tetragonal Mo2Co (space group I4/mcm, no. 140), keeping the Ta2Co lattice by SCAN -> DOS near EF (about ±0.2 eV) 1.050 states/eV per atom
tetragonal CaMoTe2Cl (space group I-4m2, no. 119) by PBE -> DOS near EF (about ±0.2 eV) 0.786 states/eV per atom
rhombohedral Al2PAs (space group R-3m, no. 166) by PBEsol -> DOS near EF (about ±0.2 eV) 0.318 states/eV per atom, mean Fermi speed 7.213 10⁵ m/s, direction-averaged Drude plasma frequency 5.468 eV, Drude plasma frequency for light polarized in the basal plane 5.574 eV, c-axis unscreened plasma energy 5.247 eV, product of resistivity and electron mean free path, averaged over directions 14.07 10⁻¹⁶ Ω m²
orthorhombic BaCaRu2O6 (space group Imm2, no. 44) by LDA -> DOS near EF (about ±0.2 eV) 0.767 states/eV per atom, spin polarization around the Fermi energy 1.50 %, largest atomic spin magnetic moment 0.882 Bohr magnetons
cubic platinum monogermanide (PtGe) (space group P213, no. 198) by PBE -> DOS near EF (about ±0.2 eV) 0.309 states/eV per atom
PtZnAl4 (space group I422) by LDA -> DOS near EF (about ±0.2 eV) 0.349 states/eV per atom
monoclinic Fe6ZnGe (space group P2/m, no. 10) by LDA -> DOS near EF (about ±0.2 eV) 0.626 states/eV per atom, spin polarization around the Fermi energy -9.07 %, largest atomic spin magnetic moment 2.481 Bohr magnetons
monoclinic Ti4B3C (space group Pm, no. 6) by optB88-vdW -> DOS near EF (about ±0.2 eV) 0.465 states/eV per atom